Calculated properties

BaZrPI (space group No. 160), -0.8% biaxial strain in the (10-10) plane; PBE (remark: doubtful); density of states within about 0.2 eV of the Fermi level 0.354 states/eV per atom